First-principles data

KAg2Cl3 in #71 by GAM -> transverse speed of sound in a polycrystal 1.323 km/s, elastic Debye temperature 146.5 K
In2PbBr2I2 in #12 by PBEsol -> transverse speed of sound in a polycrystal 1.121 km/s, elastic Debye temperature 112.5 K